Simulation summary

reaction Ru(chd)* → Ru(cyclo[CH2CHCHCHCHCH])* + H* on Al/Ru-terminated RuAl(110), chd: 1,3-cyclohexadiene | rev-vdW-DF2 (remark: this method missed its lab check; the barrier may be too low, as DFT didn't follow the whole path) | activation barrier from the adsorbed reactant: 0.41 eV
elementary step CF3C(O)2CC(CF3)O* + * → CF3C(O)CC(CF3)O* + O* on Ir(100) | r2SCAN+rVV10//rev-vdW-DF2 (remark: the same calculation in rev-vdW-DF2 missed its lab check) | activation barrier from the adsorbed reactant: 0.32 eV
loss of one H atom from adsorbed HCOOH to the Rh(111) surface, leaving HCOO* and H*, at a PF3 precoverage of 3.0 per nm², surface cell area 1.01 nm² | rev-vdW-DF2 (remark: this method missed its lab check on clean surfaces' barriers) | activation barrier from the adsorbed reactant: 0.44 eV | reverse activation barrier from the separately adsorbed products: 1.03 eV
the reaction Al(CH3)3Cl* → Al(CH3)2Cl* + CH3* on Al/Cu-terminated η2-CuAl(001) (axes b < c < a) | optB88-vdW//rev-vdW-DF2 (remark: the same calculation in rev-vdW-DF2 missed its lab check; further bonds break past the saddle) | activation barrier from the adsorbed reactant: 0.14 eV
the reaction CH3CH2OH* → CH3CH2O* + H* on Ru(0001) precovered with 11.8 F per nm², 1.02 nm² cell | r2SCAN+rVV10//rev-vdW-DF2 (remark: the same calculation in rev-vdW-DF2 missed its lab check on clean surfaces' barriers) | activation barrier from the adsorbed reactant: 2.17 eV | reverse activation barrier from the separately adsorbed products: 1.24 eV | energy of the transition state relative to the gas-phase reactant: 0.52 eV | energy of the transition state less that on the clean surface, both relative to the gas: 0.77 eV
Ti(CH3)2* dissociation to Ti(CH2)(CH3)* and H* on C54-phase TiSi2(131) with mixed Si/Ti termination (indexed with a < b < c) | RPBE//rev-vdW-DF2 (remark: the barrier may be too low, as DFT didn't follow the whole path) | activation barrier from the adsorbed reactant: 1.06 eV
dissociation of adsorbed SiH2Cl2 into adsorbed SiH2Cl and Cl on CO-precovered Ni/Si-terminated NiSi(111) (8.6 CO/nm²), surface cell area 1.16 nm² | optB88-vdW//rev-vdW-DF2 (remark: the same calculation in rev-vdW-DF2 missed its lab check on clean surfaces' barriers; the surface itself rearranges; the barrier may be too high, as the path starts above the reactants' lowest state; the layer rearranges into a higher form than its reference, and a lower one may exist) | activation barrier from the adsorbed reactant: 3.26 eV
reaction Ni(EtCp)2* → Ni(EtCp)* + (EtCp)* on Al/Ni-terminated NiAl(110) precovered with 7.3 CH3 per nm², surface cell area 1.64 nm² | optB88-vdW//rev-vdW-DF2 (remark: the same calculation in rev-vdW-DF2 missed its lab check on clean surfaces' barriers; the barrier may be too high, as the path starts above the reactants' lowest state; a lower path, on which other bonds change too, may exist) | activation barrier from the adsorbed reactant: 2.62 eV | energy of the transition state relative to the gas-phase reactant: 1.65 eV
SiCl4* → SiCl3* + Cl* step on Si-terminated t-MoSi2(112) at a N(CH3)2 precoverage of 4.0 nm⁻², surface cell area 1.24 nm² | r2SCAN+rVV10//rev-vdW-DF2 (remark: the same calculation in rev-vdW-DF2 missed its lab check on clean surfaces' barriers; the barrier may be too low, as DFT didn't follow the whole path) | activation barrier from the adsorbed reactant: 1.07 eV | energy of the transition state relative to the gas-phase reactant: 0.65 eV
elementary step SiClI* → SiI* + Cl* at the Co/Si-terminated (110) surface of CoSi2 | optB88-vdW//rev-vdW-DF2 (remark: the same calculation in rev-vdW-DF2 missed its lab check; the barrier may be too low, as DFT didn't follow the whole path) | activation barrier from the adsorbed reactant: 0.44 eV
CH2OH* → CH2* + OH* on the Si-terminated ZrSi2(021) surface (c < a < b) | r2SCAN+rVV10//rev-vdW-DF2 (remark: the same calculation in rev-vdW-DF2 missed its lab check) | activation barrier from the adsorbed reactant: 1.16 eV
the reaction CH2CHCC* → CHCHCC* + H* on Al-terminated Ni2Al3(10-11) | rev-vdW-DF2 (remark: this method missed its lab check) | activation barrier from the adsorbed reactant: 1.36 eV
*MoO2I2 → *MoO2I + *I on Mo(110) predosed with aluminum to 14.3 atoms nm⁻², surface cell area 1.12 nm² | r2SCAN+rVV10//rev-vdW-DF2 (remark: the same calculation in rev-vdW-DF2 missed its lab check on clean surfaces' barriers; it may split as it lands) | activation barrier from the adsorbed reactant: 0.51 eV
elementary step CH3CH2O* + * → CH3CHO* + H* on Pt(111) | r2SCAN+rVV10//rev-vdW-DF2 (remark: the same calculation in rev-vdW-DF2 missed its lab check) | activation barrier from the adsorbed reactant: 0.30 eV
reaction Ta((CH3)3CN)(HN(CH3)2)(N(CH3)2)2(NH)* → Ta((CH3)3CN)(N(CH3)2)2(NH)* + HN(CH3)2* on N-terminated ε-TaN(10-11) | RPBE//rev-vdW-DF2 (remark: only an estimate, as no saddle converged) | activation barrier from the adsorbed reactant: 0.51 eV
the reaction Al(CH3CH(CH2)CH3)2(iPr-amd)* → Al(CH3CH(CH2)CH3)2* + iPr-amd* on Al/Cu-terminated θ-CuAl2(101), iPr-amd: N,N'-diisopropylacetamidinate | optB88-vdW//rev-vdW-DF2 (remark: the same calculation in rev-vdW-DF2 missed its lab check; the surface itself rearranges) | activation barrier from the adsorbed reactant: 0.41 eV | energy of the transition state relative to the gas-phase reactant: -0.97 eV